β-Si3N4, C interstitial (C_i), charge 0, spin 1, about Cs symmetry, nucleus: N with 3 Si at 1.71 to 1.73 Å, 3.92 Å from the atom with the most spin | HSE06 | smallest-magnitude principal value of the ¹⁴N hyperfine tensor: 2.02 MHz | nitrogen-14 hyperfine interaction tensor eigenvalue with the middle absolute value: 2.05 MHz | ¹⁴N HFC tensor principal value of greatest magnitude: 3.36 MHz | core-polarization correction to the ¹⁴N Fermi-contact hyperfine coupling: -0.30 MHz